When AuO [C2/c] is calculated with HSE06 + SOC, the σ3/τ (undoped, 300 K) is 0.18 ×10¹⁸ per Ω m s, the σ3/τ (undoped, 600 K) is 1.1 ×10¹⁸ per Ω m s and the σ3/τ (undoped, 900 K) is 2.4 ×10¹⁸ per Ω m s.